{"formula": "Au2TiAl", "sg": "Fm-3m", "xc": "r2SCAN", "DOS at E_F with SOC [per eV per atom]": 0.44}
{"formula": "Ni₄SnAs₃", "sg": "Imm2, no. 44", "xc": "r2SCAN", "DOS at E_F with SOC [per eV per atom]": 0.41}